Simulation summary

* polar orthorhombic (Pca21) HfO2 with Al on 6.25% of the cation sites and Ta on 6.25% of the cation sites, zero stress, single Hf28Al2Ta2O64 SQS, single domain, axis 1 ∥ long axis, axis 3 ∥ P (fluorite reference): DFT-LDA (remark: not checked against measurements) 33 component of the piezoelectric strain tensor d -2.4 pm/V, 31 component of the piezoelectric strain tensor d -3.3 pm/V, 32 component of the piezoelectric strain tensor d -1.7 pm/V, 15 component of the piezoelectric strain tensor d -3.1 pm/V, 24 component of the piezoelectric strain tensor d 8.3 pm/V, substrate-clamped piezoelectric response d33,f along c -3.92 pm/V